* Hg3 S7 Zn4 (space group I$\bar{4}$m2), $\mathrm{V_{Hg}}^{×}$ center (site 1 of 2), 28-atom cell, from the pure elements: r2SCAN defect formation energy 2.92 eV
* Al3 As5 In3 P1 (space group R3), $\mathrm{V_{In}}^{×}$ center, 24-atom cell, from the pure elements: N12 (remark: doubtful: it includes the strain energy of another functional's geometry) defect formation energy 3.53 eV
* Al2 P1 Ti6 (space group P$\bar{6}$2m), $\mathrm{V_{Ti}}^{×}$ center (14-fold site), 54-atom cell, from the pure elements: HSE06 (remark: doubtful: it includes the strain energy of another functional's geometry) defect formation energy 3.12 eV
* CuPt-ordered GaP$_{0.5}$As$_{0.5}$ (space group R3m), $\mathrm{Ga_{As}}^{×}$ center, 28-atom cell, from the pure elements: PBEsol defect formation energy 2.14 eV
* Ag5 In1 Zn1 (space group P4/mmm), $\mathrm{V_{Zn}}^{×}$ center, 28-atom cell, from the pure elements: HSE06 (remark: doubtful: it includes the strain energy of another functional's geometry) defect formation energy 0.47 eV
* Ba1 Sr2 Zn1 (space group P4mm), $\mathrm{Ba_{Sr}}^{×}$ center (12-fold site), 32-atom cell, from the pure elements: r2SCAN+SOC (remark: doubtful: it includes the strain energy of another functional's geometry) defect formation energy 0.07 eV
* WMo3Se6Te2 (space group Imm2), neutral O interstitial, 24-atom cell, from the pure elements: rVV10 (remark: doubtful: it relaxed to a cell whose proportions differ from the given one's by over 8%) defect formation energy 0.75 eV
* Zr2Mo3Si4 (space group P21/c), neutral Mo vacancy (14-fold site), 36-atom cell, from the pure elements: PBEsol defect formation energy 2.02 eV
* ordered W$_{0.75}$Mo$_{0.25}$Se$_{1.75}$Te$_{0.25}$ (space group Pm), $\mathrm{Te_{Se}}^{×}$ center (site 6 of 7), 24-atom cell, from the pure elements: r2SCAN+D3(BJ)-ATM defect formation energy 0.82 eV
* As1 Ga4 N2 P1 (space group Cm), $\mathrm{N_{P}}^{×}$ center, 32-atom cell, from the pure elements: LDA (remark: doubtful: it includes the strain energy of another functional's geometry) defect formation energy -0.31 eV
* ordered In$_{0.25}$Al$_{0.75}$As$_{0.75}$Sb$_{0.25}$ (space group R3m), $\mathrm{As_{Sb}}^{×}$ center, 32-atom cell, from the pure elements: r2SCAN defect formation energy -0.82 eV
* CaPb2Te3 (space group P-3m1), neutral He interstitial, 24-atom cell, from the pure elements: r2SCAN+rVV10 (remark: doubtful: it includes the strain energy of another functional's geometry) defect formation energy 0.71 eV